BaH6F8 (P-62c, no. 190) | r²SCAN + SOC | r2SCAN+SOC band gap 8.64 eV
Zr2Pt2GaSb (I-42d) | DFT-r2SCAN | computed energy gap 1.21 eV
C5H4Cl2N2O (Pna21, no. 33) | r²SCAN+rVV10 | average atomic basin volume of carbon from Bader analysis 7.9 Å3 | average atomic basin volume of hydrogen from Bader analysis 6.4 Å3 | average atomic basin volume of oxygen from Bader analysis 12.7 Å3 | average atomic basin volume of nitrogen from Bader analysis 16.3 Å3 | average atomic basin volume of chlorine from Bader analysis 28.1 Å3
Ti3AsN (Cmcm, no. 63) | DFT-r2SCAN | elastic stiffness C11 290 GPa | elastic stiffness C12 133 GPa | elastic stiffness C13 127 GPa | elastic stiffness C22 235 GPa | elastic stiffness C23 136 GPa | elastic stiffness C33 378 GPa